First-principles data

compound, system, method, smallest-magnitude principal value of the ¹⁴N hyperfine tensor [MHz], intermediate-magnitude principal value of the ¹⁴N hyperfine tensor [MHz], principal ¹⁴N hyperfine coupling constant of largest magnitude [MHz], core contribution to A_iso(¹⁴N) [MHz]
wurtzite AlN, "Al-site Be adjacent to Al-site Zn, charge -1, spin 1/2, about Cs symmetry, nucleus: N with 1 Be at 1.81 Å, 2 Al at 1.90 Å and 1 Zn at 2.24 Å, with the most spin", HSE, -13.2, -13.3, 79.2, -30.7